Calculated properties

compound, symmetry, case, theory, remark, result
Ni3Al, Pm-3m, "O migration by the interstitial mechanism, under 1 bar each of H2O and H2, as if the solution stayed dilute and no compound formed", RPBE + harmonic transition-state theory on rescaled r2SCAN geometries and vibrations, "not checked against measurements; run without spin, though r2SCAN would give the crystal moments", base-10 logarithm of the permeability in atoms per meter per second at 100 °C -19.3; base-10 logarithm of the permeability in atoms per meter per second at 400 °C -1.7; base-10 logarithm of the permeability in atoms per meter per second at 800 °C 6.7
dissociation of adsorbed SiH2I into SiHI* and H* on Si-terminated C54 TiSi2(111), -, -, optB88-vdW//rev-vdW-DF2, not checked against measurements, "reaction energy E_rxn, non-interacting separate adsorbates -0.13 eV"